[AM05] LiNbO3-type ReLiO3: density of states within about 0.2 eV of the Fermi level = 0.471 states/eV per atom
[r2SCAN] VTiGe (space group P4/nmm), As-for-Ge substitution (As_Ge), substitution level 1/8: lattice constant a = 3.570 Å, lattice constant c = 7.029 Å, mean distance from the doped site to its 9 nearest neighbours = 2.595 Å, change in volume per atom = -0.195 %
[HSE06] SnGe4Si9 (space group R3m), neutral H interstitial, 42-atom cell: density of states within about 0.4 eV of the Fermi level = 0.075 states/eV per atom
[r2SCAN] ZnK4Sb2 (space group R-3m), Ga-for-Zn substitution (Ga_Zn), substitution level 1/4: net spin moment of the cell = 0.926 μB, largest spin moment on one atom = 0.128 μB
[rev-vdW-DF2] CuAu (space group I4_1/amd), (101) facet, slab thickness = 10.3 Å (remark: doubtful: it includes the strain energy of another functional's geometry): surface energy = 1.63 J/m2
[r2SCAN+rVV10] SnCdSCl2 (space group Cmcm), 2D sheet, 1L: ionization energy = 6.42 eV
[r2SCAN+rVV10] PtTi2ZrSi4 (space group Pm), Au-for-Pt substitution (Au_Pt), substitution level 1/4: density of states within about 0.4 eV of the Fermi level = 0.534 states/eV per atom
[PBEsol+DMFT] LaYCo2 (space group Amm2), neutral Co-on-Y antisite, 28-atom cell: largest lasting moment of a d shell in the paramagnet = 1.432 μB, largest instantaneous moment of a d shell = 1.808 μB
[r2SCAN] Mg4Au2In (space group R-3m), neutral Mg vacancy (10-fold site), 28-atom cell: density of states within about 0.4 eV of the Fermi level = 0.318 states/eV per atom
[r2SCAN] Hf3MoS4Te2Se2 (space group Cm): formation energy = -1.20 eV/atom
[SevenNet-0 (machine-learned potential)] Pt12CuMnTa2 (space group I4/mmm): volume = 15.5 Å³/atom
[optB88-vdW] CuBC4N4 (space group P-43m), Pb-for-Cu substitution (Pb_Cu), substitution level 1/4: net spin moment of the cell = 0.999 μB, largest spin moment on one atom = 0.232 μB
[HSE06] Cr4TaSc (space group F-43m), Zr-for-Sc substitution (Zr_Sc), substitution level 1/4: substitution energy = -0.45 eV
[PET-OMAD-S (machine-learned potential)] Pb3SnZn2Ba3 (space group Cm): formation energy = -0.45 eV/atom
[r2SCAN] Al3ZnBa (space group I4mm), Cd-for-Al substitution (Cd_Al) (5-fold site), substitution level 1/15: lattice constant a = 4.461 Å, lattice constant c = 11.56 Å, mean distance from the doped site to its 5 nearest neighbours = 2.811 Å, change in volume per atom = 1.233 %
[r2SCAN+D4] In2AlPSb2 (space group Cm), neutral P-on-Al antisite (next to 2 P and 2 Sb), 36-atom cell, from the pure elements: formation energy = 2.09 eV
[r2SCAN] Sr4RhAg2 (space group C2/m), (110) surface, 4.4 Å film: density of states within about 0.2 eV of the Fermi level = 0.524 states/eV per atom
[PBEsol+SOC] InPd2Np2 (space group P4/mbm), (100) facet, slab thickness = 3.8 Å (remark: not the ground state): largest spin moment on one atom = 3.721 μB, largest orbital moment on one atom, in size = 3.852 μB
[BLYP] Ca3Al2Ge4 (space group C2/m), (110) surface, 3.8 Å film: electron affinity = 2.41 eV
[PBEsol] Pt2Ru3La8 (space group P-1), neutral Pt antisite on the Ru site (Pt_Ru) (6-fold site), 26-atom supercell: density of states within about 0.4 eV of the Fermi level = 0.746 states/eV per atom
[HISS] Bi2Si3O9 (space group P63/m), Au substituting for Si, 1 in 6: calculated widest gap near the Fermi level = 2.303 eV, calculated gap between filled and empty levels = 2.029 eV, net spin moment of the cell = 1 μB, largest spin moment on one atom = 0.316 μB
[r2SCAN] ZnAu4Sr2Ge3 (space group P-4m2), neutral vacant Ge site (Va_Ge) (4-fold site), 30-atom supercell: mean outward shift of the defect site's first shell of neighbours = 0.077 Å, largest shift of a host atom = 0.156 Å
[r2SCAN] Hf3La4 (space group I4/mmm): volume = 29.9 Å³/atom
[LDA] LuYLa2O6 (space group P2_1/c), S-for-O substitution (S_O) (site 2 of 3), 8.33% S substitution: calculated widest gap near the Fermi level = 3.668 eV, calculated gap between filled and empty levels = 3.668 eV